Q: What does rev-vdW-DF2 give for the band of the Si-O stretch of OH bonded to Si (mixed with the motion of the slab's own bonds; bend of OH bonded to Si; the higher in wavenumber of 2 such; one mode per cell) at the reacting site after the step H2O(g) → OH* + H* (at the two atoms of one dimer (bare Si and bare Si)) on clean, 2×1-reconstructed (001) face of silicon (in-plane cell area of 2.4 nm²) (remark: the product may have lower forms)?
A: The mean length of the stretching bonds is 1.675 Å.

Task: estimate the DFT-PBEsol result for the band of the N-C stretch of CH3 bonded to N (mixed with the N-C stretch of CH2 bonded to C and N; skeletal bend at Hf bonded to five N; the higher in wavenumber of 2 such; one mode per cell) at the reacting site after the step N-H* + Hf(NEtMe)4 → N-Hf(NEtMe)3* + HNEtMe on (101)-oriented alpha-cristobalite SiO2 with 4.9 surface NH2 sites per nm² (in-plane cell area of 1.6 nm²) (remark: one of several forms of this termination; the product may have lower forms).
Answer: mean length of the stretching bonds 1.453 Å

Task: estimate the DFT-PBEsol result for the band of the O-H stretch of hydrogen-bonded OH bonded to two Hf (one mode per cell) at the reacting site before the step O-H* + SiMe2(NMe2)2 → O-SiMe2(NMe2)* + HNMe2 on hydroxylated (-111) surface of monoclinic HfO2 with 2.3 terminal OH/nm² and 2.3 bridging OH/nm² (in-plane cell area of 1.3 nm²).
Answer: mean length of the stretching bonds 1.030 Å

Q: What does DFT-PBEsol give for the band of the Si-N stretch of NH2 bonded to Si (mixed with the bend of NH bonded to two Si; motion of the slab's own bonds; one mode per cell) at the reacting site after the step N-H* + SiMe2(NMe2)2 → N-SiMe2(NMe2)* + HNMe2 on β-Si3N4(0001) with 6.0 NH2/nm² and 6.0 NH/nm² (in-plane cell area of 1.5 nm²) (remark: the product may have lower forms)?
A: The mean length of the stretching bonds is 1.722 Å.

Task: estimate the rev-vdW-DF2 result for the band of the O-H stretch of OH bonded to two Al (the higher in wavenumber of 2 such; 3 modes per cell) at the reacting site after the step O-H* + O-HfCl3* → (O)2HfCl2* + HCl (earlier: HfCl4 binds at O-H and loses Cl as HCl) on hydroxylated α-Al2O3(0001) surface with 15.3 bridging OH groups per nm² (in-plane cell area of 1.4 nm²) (remark: the product may have lower forms).
Answer: mean length of the stretching bonds 0.970 Å

Q: What does r2SCAN+rVV10 give for the band of the Ge-H stretch of GeH bonded to three Ge (one mode per cell) at the reacting site before the step SiH3CH3(g) → SiH2CH3* + H* (at two bonded surface atoms (bare Ge and bare Ge)) on Ge(110) covered with hydrogen except at the reacting site (in-plane cell area of 1.4 nm²)?
A: The mean length of the stretching bonds is 1.550 Å and the Cartesian force constant between the bond's two atoms (along the bond) is 14.3 eV/Å².